| crystal | space group | system | functional | result |
|---|---|---|---|---|
| Al<sub>2</sub>BiSbO<sub>8</sub> | Cmmm | absolute temperature 600 K | r2SCAN | lattice thermal conductivity 11 W/m·K; phonon thermal conductivity of the isotopically pure crystal 11 W/m·K; polycrystalline lattice thermal conductivity (100 nm grain size) 7.3 W/m·K; phonon thermal diffusivity D<sub>ph</sub> 3.0 mm²/s; isochoric heat capacity per unit volume 3.52 MJ/(m³ K); mode-heat-capacity-weighted average anharmonic linewidth as a percentage of frequency 2.6 |
| WMgSrBaO<sub>6</sub> | F-43m | electrons as charge carriers | HSE06 + spin-orbit coupling | Seebeck coefficient at 600 K and a carrier concentration of 1e+18 cm⁻³ -752 μV K⁻¹; Seebeck coefficient at 600 K and a carrier concentration of 1e+19 cm⁻³ -554 μV K⁻¹; Seebeck coefficient at 600 K and a carrier concentration of 1e+20 cm⁻³ -357 μV K⁻¹; Seebeck coefficient at 600 K and a carrier concentration of 1e+21 cm⁻³ -170 μV K⁻¹ |